orthorhombic lanthanum scandium oxide, P incorporated on the O sublattice (5-fold site), 8.33% P doping by DFT (r2SCAN) → total magnetic moment per cell 1 μB, maximum site-projected spin moment 0.466 μB
Na3InCl6 [R3], Hg incorporated on the Na sublattice (site 3 of 3), 1 out of 9 by PBEsol+D3(BJ) (remark: doubtful: the moment doesn't fit the electron count, so bands are partly filled on this k-mesh) → total magnetic moment per cell 0.778 μB, maximum site-projected spin moment 0.383 μB
Ba2LaTaO6 [R-3], Zr substituting for La, 1 in 4 by hybrid DFT (HSE06) (remark: doubtful) → total magnetic moment per cell 0.500 μB, maximum site-projected spin moment 0.081 μB
MgZnGe3O8 [Cm], neutral Ge vacancy (site 1 of 2), 26-atom supercell by r2SCAN+rVV10 → total magnetic moment per cell 4 μB, maximum site-projected spin moment 0.637 μB